- AlN, Co_Al center, charge -1, spin 3/2, about C3v symmetry, nucleus: N with 4 Al at 1.89 to 1.90 Å, 3.09 Å from the atom with the most spin: r2SCAN on HSE06 geometries (remark: in a test radical the isotropic part was over 25% off the all-electron value) isotropic part of the nitrogen-14 hyperfine tensor 0.89 MHz, ¹⁴N anisotropic hyperfine constant b (A∥ = a + 2b) 0.32 MHz